Computed values

Compound & System & Functional & Result \\
\hline
antipolar orthorhombic Pbca ZrO$_{2}$ with cation fractions of 6.25% calcium and 6.25% molybdenum & stress-free, one quasi-random Zr28Ca2Mo2O64 cell & r2SCAN+rVV10 & effective coordination number of Ca 6.8; mean bond length of Ca 2.306 Å; effective coordination number of Zr 6.7; mean bond length of Zr 2.145 Å; effective coordination number of Mo 6.4; mean bond length of Mo 1.975 Å \\
vacancy-compensated Ca-doped Pca2₁ HfO$_{2}$, Ca on 6.25% of cation sites and vacancies on 3.12% of O sites & clamped to the polar phase's (111) plane at 0% biaxial strain, in its own lowest orientation, one quasi-random Hf30Ca2O62 cell & r2SCAN+rVV10 & effective coordination number of Ca 5.9; mean bond length of Ca 2.303 Å; effective coordination number of Hf 6.6; mean bond length of Hf 2.124 Å; effective coordination number of O 3.4; mean bond length of O 2.129 Å \\